MACE-MPA-0 (machine-learned potential) predicts that V5CrRu4 in P4/mmm has a lowest Γ-point phonon frequency excluding acoustic modes (imaginary reported as negative) of 62.55 cm-1.